Simulation summary

adsorbed Ta monomer on Ru(0001) stretched biaxially by 3% by GGA-PBEsol (remark: not checked against measurements) -> activation energy for adatom hopping along the easiest direction 0.497 eV